Q: What does HSEsol+SOC give for A15 W (uniaxial [110] strain of +0.5%)?
A: The D(E) averaged from about 0.2 eV below to about 0.2 eV above E_F is 0.261 states/eV per atom, the energy difference ΔE with respect to the unstrained lattice is 0.444 meV per atom and the uniaxial tensile stress (negative in compression) is 1.762 GPa.

Q: What does DFT (PBEsol) give for Pd3Zn (Pm-3m) (remark: doubtful)?
A: The D(E) averaged from about 0.2 eV below to about 0.2 eV above E_F is 0.949 states/eV per atom and the Fermi velocity averaged over the Fermi surface is 3.288 10⁵ m/s.

Task: estimate the LAK result for B2 MnNi (Pm-3m) (uniaxial [001] strain of +3%).
Answer: D(E) averaged from about 0.2 eV below to about 0.2 eV above E_F 0.404 states/eV per atom, Fermi velocity averaged over the Fermi surface 4.821 10⁵ m/s, near-E_F spin polarization -24.39 %, maximum local spin moment 3.922 μB, energy difference ΔE with respect to the unstrained lattice 5.031 meV per atom and uniaxial tensile stress (negative in compression) 3.575 GPa

Q: What does OFR2 give for Lu3TaN4 (Cmmm)?
A: The D(E) averaged from about 0.2 eV below to about 0.2 eV above E_F is 0.214 states/eV per atom.

Q: What does r2SCAN meta-GGA give for ordered Hf0.5Zr0.5TaGe (I4mm)?
A: The D(E) averaged from about 0.2 eV below to about 0.2 eV above E_F is 0.400 states/eV per atom.

Q: What does DFT (PBEsol) give for AuBaSrZn (R3m)?
A: The D(E) averaged from about 0.2 eV below to about 0.2 eV above E_F is 0.845 states/eV per atom, the Fermi velocity averaged over the Fermi surface is 3.729 10⁵ m/s, the Hill shear modulus is 7.66 GPa, the Hill Young's modulus E_H is 20.38 GPa, the second-order elastic constant C11 is 46.41 GPa and the second-order elastic constant C12 is 28.59 GPa.

Q: What does BLYP give for GaSc3Zn2 (P-3m1) ((0001) in-plane biaxial strain of -1.6%)?
A: The D(E) averaged from about 0.2 eV below to about 0.2 eV above E_F is 0.817 states/eV per atom.

Q: What does HSE06 hybrid DFT give for ZrTiNb2Si2 (P4mm)?
A: The D(E) averaged from about 0.2 eV below to about 0.2 eV above E_F is 0.359 states/eV per atom, the second-order elastic constant C11 is 188.1 GPa, the second-order elastic constant C12 is 206.0 GPa, the second-order elastic constant C13 is 81.50 GPa, the second-order elastic constant C33 is 355.3 GPa and the second-order elastic constant C44 is 90.44 GPa.

Task: estimate the DFT (PBEsol) result for NbRuMo (P3m1).
Answer: D(E) averaged from about 0.2 eV below to about 0.2 eV above E_F 1.230 states/eV per atom, Fermi velocity averaged over the Fermi surface 3.797 10⁵ m/s, Hill shear modulus 97.93 GPa, Hill Young's modulus E_H 260.7 GPa, second-order elastic constant C11 395.3 GPa and second-order elastic constant C12 229.0 GPa

Task: estimate the DFT (PBEsol) result for ordered PbGe0.25Sn0.75 (Amm2) ((010) in-plane biaxial strain of -2.4%).
Answer: D(E) averaged from about 0.2 eV below to about 0.2 eV above E_F 0.175 states/eV per atom, energy difference ΔE with respect to the unstrained lattice 8.451 meV per atom and direction-averaged in-plane stress σ_ip (positive for tension) -1.552 GPa

Q: What does DFT (PBEsol) give for ordered SrInP0.5As0.5 (P-6m2)?
A: The D(E) averaged from about 0.2 eV below to about 0.2 eV above E_F is 0.623 states/eV per atom.

Q: What does N12 give for PdPt3Zn4 (P4/mmm)?
A: The D(E) averaged from about 0.2 eV below to about 0.2 eV above E_F is 0.190 states/eV per atom.

Q: What does DFT (PBEsol) give for Ge2Nb (I4/mmm) (at the lattice parameters of VGe2)?
A: The D(E) averaged from about 0.2 eV below to about 0.2 eV above E_F is 0.291 states/eV per atom and the Fermi velocity averaged over the Fermi surface is 7.120 10⁵ m/s.

Task: estimate the WC result for B2Co3Y (P6/mmm) (at the lattice parameters of ScCo3B2).
Answer: D(E) averaged from about 0.2 eV below to about 0.2 eV above E_F 0.523 states/eV per atom and maximum local spin moment 0.000 μB

Task: estimate the OFR2 result for MnNiGa (I4mm).
Answer: D(E) averaged from about 0.2 eV below to about 0.2 eV above E_F 0.638 states/eV per atom, Fermi velocity averaged over the Fermi surface 3.208 10⁵ m/s, near-E_F spin polarization -27.42 % and maximum local spin moment 2.774 μB

Task: estimate the HSE06 hybrid DFT result for ZrNbGeS6 (P3m1).
Answer: D(E) averaged from about 0.2 eV below to about 0.2 eV above E_F 0.203 states/eV per atom

Task: estimate the r2SCAN+rVV10 result for RuRh4Al5 (P4/mmm) (on the lattice of RuCo4Al5).
Answer: D(E) averaged from about 0.2 eV below to about 0.2 eV above E_F 0.192 states/eV per atom

Q: What does HSE06 hybrid DFT give for Ti6O (P-31m) (+1% biaxial strain in the (11-20) plane)?
A: The D(E) averaged from about 0.2 eV below to about 0.2 eV above E_F is 0.466 states/eV per atom, the energy difference ΔE with respect to the unstrained lattice is 2.573 meV per atom and the direction-averaged in-plane stress σ_ip (positive for tension) is 2.793 GPa.

Task: estimate the HSE06 hybrid DFT result for LaRu2Sn2Y (P4mm).
Answer: D(E) averaged from about 0.2 eV below to about 0.2 eV above E_F 0.514 states/eV per atom

Q: What does HSEsol give for D019 Co3W (P6_3/mmc) ((0001) in-plane biaxial strain of -3%)?
A: The D(E) averaged from about 0.2 eV below to about 0.2 eV above E_F is 0.186 states/eV per atom, the near-E_F spin polarization is -16.21 % and the maximum local spin moment is 1.066 μB.

Q: What does DFT (PBEsol) give for Al5Ti (C2/m)?
A: The D(E) averaged from about 0.2 eV below to about 0.2 eV above E_F is 0.698 states/eV per atom.

Task: estimate the DFT-LDA result for BeSe2Zn (R-3m).
Answer: D(E) averaged from about 0.2 eV below to about 0.2 eV above E_F 0.223 states/eV per atom and Fermi velocity averaged over the Fermi surface 4.608 10⁵ m/s

Task: estimate the rVV10 result for Co2NiIn3 (C2/m).
Answer: D(E) averaged from about 0.2 eV below to about 0.2 eV above E_F 0.654 states/eV per atom

Q: What does TM give for TaV4Mo3 (P4/mmm)?
A: The D(E) averaged from about 0.2 eV below to about 0.2 eV above E_F is 1.094 states/eV per atom.

Task: estimate the AM05 result for MoP2Si2Ta (P4mm).
Answer: D(E) averaged from about 0.2 eV below to about 0.2 eV above E_F 0.352 states/eV per atom

Q: What does vdW-DF give for F6MoPb (R-3) (remark: doubtful: it relaxed to a cell whose proportions differ from the given one's by over 8%)?
A: The D(E) averaged from about 0.2 eV below to about 0.2 eV above E_F is 0.687 states/eV per atom, the near-E_F spin polarization is 100 % and the maximum local spin moment is 1.591 μB.

Task: estimate the r2SCAN+D3(BJ)-ATM result for CuTa (P-6m2) (at the lattice parameters of TaAl).
Answer: D(E) averaged from about 0.2 eV below to about 0.2 eV above E_F 0.604 states/eV per atom, Fermi velocity averaged over the Fermi surface 4.314 10⁵ m/s, intraband plasma frequency ω_p (isotropic average) 4.481 eV, intraband plasma energy for polarisation parallel to the basal plane 4.529 eV, intraband plasma frequency ω_p (E ∥ c) 4.382 eV and orientation-averaged ρλ product 12.26 10⁻¹⁶ Ω m²

Task: estimate the HSE12s result for InSi2 (R-3m).
Answer: D(E) averaged from about 0.2 eV below to about 0.2 eV above E_F 0.224 states/eV per atom and Fermi velocity averaged over the Fermi surface 13.43 10⁵ m/s

Q: What does DFT (PBEsol) give for Ta5V (Cmmm) ((010) in-plane biaxial strain of +0.75%)?
A: The D(E) averaged from about 0.2 eV below to about 0.2 eV above E_F is 1.452 states/eV per atom, the energy difference ΔE with respect to the unstrained lattice is 1.608 meV per atom and the direction-averaged in-plane stress σ_ip (positive for tension) is 1.913 GPa.

Q: What does DFT-LDA give for AuZn5 (P-62m) ((0001) in-plane biaxial strain of -1%)?
A: The D(E) averaged from about 0.2 eV below to about 0.2 eV above E_F is 0.197 states/eV per atom.

Q: What does HSE06 hybrid DFT give for CSc2 (P-3m1) ((0001) in-plane biaxial strain of +0.5%)?
A: The D(E) averaged from about 0.2 eV below to about 0.2 eV above E_F is 0.539 states/eV per atom, the Fermi velocity averaged over the Fermi surface is 2.732 10⁵ m/s, the energy difference ΔE with respect to the unstrained lattice is 0.724 meV per atom and the direction-averaged in-plane stress σ_ip (positive for tension) is 1.286 GPa.

Task: estimate the WC result for HfNbO4 (I-4m2) (at 8 gigapascals).
Answer: D(E) averaged from about 0.2 eV below to about 0.2 eV above E_F 0.738 states/eV per atom